Calculated properties

With PBEsol+D3, we obtain for AlTe in R-3m, #166 ((0001) biaxial strain, ε = +1.5%) an E_strained − E_unstrained of 3.071 meV/atom and a half-trace of the in-plane stress tensor (compression negative) of 1.165 GPa.